First-principles data

## Co3Si5P (P-3m1), species: O2, start: crystal
r²SCAN results
O2 mass uptake (step 1): 21.4 %